Computed values

Mg4SiTe6 in Cc by r2SCAN+rVV10 => ⟨q_Bader⟩(Mg) 1.61 e, ⟨q_Bader⟩(Si) 1.04 e, ⟨q_Bader⟩(Te) -1.24 e